At the PET-MAD-S 1.6 (machine-learned potential) level, R8 silicon (-1% biaxial strain in the (0001) plane) shows a lowest Γ-point phonon frequency excluding acoustic modes (imaginary reported as negative) of 137.5 1/cm.
According to GGA-PBEsol, cubic BiCsO3 (Pm-3m) (-2.4% uniaxial strain along [001]) (remark: doubtful) has a mean density of states in a window of roughly ±0.2 eV centred on E_F of 0.594 states/eV per atom.
At the PET-OMat-S (machine-learned potential) level, monoclinic SiSn (P2_1) shows an isotropic shear modulus μ (Hill approximation) of 25.35 GPa, a polycrystalline Young's modulus (Hill) of 62.66 GPa, a Poisson's ratio (Voigt–Reuss–Hill average) of 0.236, a theoretical Vickers hardness (H_v, empirical model) of 3.828 GPa, a longitudinal wave speed c_L in a polycrystal of 3.827 km/s and a speed of sound (shear waves, polycrystal) of 2.250 km/s.
At the optB88-vdW level, LiLu4ScS8 (F-43m) shows a directionally averaged hole effective mass (harmonic mean) of 0.699 m_0.
According to GGA-PBE, HfGeSi2O8 (I-4m2) has an E_form of -2.43 eV/atom.
At the MACE-MPA-0+D3(BJ) (machine-learned potential) level, orthorhombic LaNbO6Pb2 (Amm2) (+0.75% biaxial strain in the (001) plane) shows a cell volume per atom of 17.9 Å³ per atom.
As measured, ZrO2 (P42/nmc) has a static permittivity of 26 (tetragonal, ceramic, 298 K, at 100 kHz). At the GGA-PBEsol level, ZrO2 (P42/nmc) shows a static dielectric constant ε_0 of 50.0.
According to PBE+U, orthorhombic F4Mg2NiO (Cmc2_1) has a cell volume per atom of 12.3 Å³ per atom.
At the GGA-PBEsol level, Ni2GaSb (Pmn21) (+3.6% biaxial strain in the (001) plane) shows a longest Sb–neighbour distance in the first coordination sphere of 2.667 Å and a relative change in the (001) interplanar spacing of -6.790 %.
At the GLLB-SC level, trigonal MoS2Se2W (P3m1) (-0.5% biaxial strain in the (0001) plane) shows an electron effective mass of 0.51 m_0.
According to AM05, orthorhombic Au3Sb (Pmm2) has a mean density of states in a window of roughly ±0.2 eV centred on E_F of 0.303 states/eV per atom and an average Fermi velocity of 8.492 10⁵ m/s.
According to PET-OMat-S (machine-learned potential), cubic CuMoNi2 (Fm-3m) has a lowest Γ-point phonon frequency excluding acoustic modes (imaginary reported as negative) of 167.7 1/cm.
In the lab, LiMnPO4 (olivine, Pnma) shows an ordered moment of 5.2 μB (for Mn, neutron diffraction). At the GGA-PBEsol level, tetragonal lithium manganese phosphate (I-4) shows a largest atomic spin magnetic moment of 4.426 Bohr magnetons.
According to r²SCAN, trigonal C4Nb3Ta3Ti2 (P3m1) (-1.5% uniaxial strain along [0001]) (remark: doubtful) has a mean density of states in a window of roughly ±0.4 eV centred on E_F of 0.505 states/eV per atom.
At the EAM (force field) level, orthorhombic Fe2Ni2Pd3Pt (Amm2) shows an isotropic shear modulus μ (Hill approximation) of 52.19 GPa, a polycrystalline Young's modulus (Hill) of 141.6 GPa, a Poisson's ratio (Voigt–Reuss–Hill average) of 0.356, a longitudinal wave speed c_L in a polycrystal of 4.453 km/s, a speed of sound (shear waves, polycrystal) of 2.103 km/s and a θ_D^el of 299.1 K.
According to GGA-PBEsol, MgZn2O3 (C2/m) (-0.8% uniaxial strain along [100]) has a longest Mg–neighbour distance in the first coordination sphere of 2.117 Å and a strain averaged over the two transverse directions of 0.234 %.